Calculated properties

Formula	Space group	System	Method	Remark	Result
BiAlAsO6	P-31c, trigonal	-	HSE06 + SOC	-	intrinsic S at room temperature (DOS scattering model) 7 uV/K; intrinsic S at T = 600 K (DOS scattering model) 9 uV/K; intrinsic S at T = 900 K (DOS scattering model) 20 uV/K
Hg2GeO4	Fddd	-	DFT (r2SCAN)	-	static relative permittivity 10.6
AgAl5Te8	P-42m, tetragonal	600 K	r²SCAN+rVV10	-	frequency at 50% cumulative lattice thermal conductivity for 100 nm grains 41 cm^-1; frequency at 90% cumulative lattice thermal conductivity for 100 nm grains 89 cm^-1
D011 NiAl3	-	-	DFT (r2SCAN)	-	mean coefficient of linear thermal expansion at 100 K 5.2 ppm/K; mean coefficient of linear thermal expansion at 200 K 9.8 ppm/K; mean coefficient of linear thermal expansion at room temperature 11.3 ppm/K; mean coefficient of linear thermal expansion at 400 K 12.0 ppm/K; mean coefficient of linear thermal expansion at 500 K 12.3 ppm/K; mean coefficient of linear thermal expansion at 700 K 12.7 ppm/K
NbFeAs	Pnma, orthorhombic	-	DFT (r2SCAN)	-	per cent change in a-axis length for a unit-cell volume change of 1 per cent 0.25; percent change in lattice parameter b per 1% change in volume 0.28; per cent change in c-axis length for a unit-cell volume change of 1 per cent 0.48
Zn3In2Se6	R3, rhombohedral	-	r²SCAN and r²SCAN+rVV10	signs depend on the cell's orientation	linear EO (Pockels) coefficient r33 -5.37 pm/V; linear EO (Pockels) coefficient r13 2.17 pm/V; linear EO (Pockels) coefficient r51 1.53 pm/V; linear EO (Pockels) coefficient r11 -0.16 pm/V; linear EO (Pockels) coefficient r41 0.12 pm/V; linear EO (Pockels) coefficient r22 -0.07 pm/V
KCuF5	Immm, orthorhombic	-	DFT (r2SCAN)	-	volume 13.9 Å³/atom
MgTi2O5	Cmc2_1, orthorhombic	holes	HSE06 + SOC	-	S at carrier concentration 1e+18 cm⁻³ and T = 600 K 782 uV/K; S at carrier concentration 1e+19 cm⁻³ and T = 600 K 584 uV/K; S at carrier concentration 1e+20 cm⁻³ and T = 600 K 386 uV/K; S at carrier concentration 1e+21 cm⁻³ and T = 600 K 197 uV/K